Simulation summary

1. Sr2SSe in R-3m: DD-RSH-CAM computed minimum direct band gap 4.352 eV
2. AlBi4In4P in I-4m2: PET-OMAD-S (machine-learned potential) single-crystal elastic constant C44 23.20 GPa, ν (Hill average) 0.318, longitudinal sound speed in the polycrystalline material 3.074 km s⁻¹, transverse elastic wave velocity in the polycrystal 1.587 km s⁻¹, Debye temperature from elastic constants 163.5 K
3. CaGeHfO5 in C2/c, +2% biaxial strain in the (001) plane: DFT (r2SCAN) computed VBM–CBM gap 4.33 eV
4. Ge2MgP4Zn in I-4: PET-OMat-S (machine-learned potential) (remark: without LO-TO splitting) highest optical phonon frequency at Γ 386 cm^-1
5. Cs2HOCl in P21/m, on the lattice of Rb2HOCl: hybrid DFT (HSE06) computed minimum direct band gap 5.843 eV
6. C5Ge3 in P1: DFT (LDA) (remark: doubtful: it includes the strain energy of another functional's geometry) formation energy from the elements 0.81 eV/atom
7. MoPtRuTa in Pmmm: PET-MAD-S 1.6 (machine-learned potential) softest optical mode frequency at q = 0 (negative if unstable) 101.4 cm^-1
8. InGa2Al2P5 in I-4m2: hybrid DFT (HSE06) softest optical mode frequency at q = 0 (negative if unstable) 70.89 cm^-1
9. GaIn2N6Sc3 in P3m1, +3.38% shear strain between [1-100] and [0001]: GW (G0W0@HSE06) computed VBM–CBM gap 2.48 eV
10. α-CTa2 in P-3m1, -0.8% biaxial strain in the (11-20) plane: DFT (r2SCAN) lattice strain Δd/d_0 of the (11-20) planes 0.510 %
11. AuCd5 in P-62m: r2SCAN+SOC density of electronic states g(E) within roughly 0.2 eV on either side of the Fermi level 0.195 states/eV per atom
12. CoInIrSc in F-43m: DFT-PBEsol single-crystal elastic constant C44 98.07 GPa, ν (Hill average) 0.310, longitudinal sound speed in the polycrystalline material 4.953 km s⁻¹, transverse elastic wave velocity in the polycrystal 2.600 km s⁻¹, Debye temperature from elastic constants 347.8 K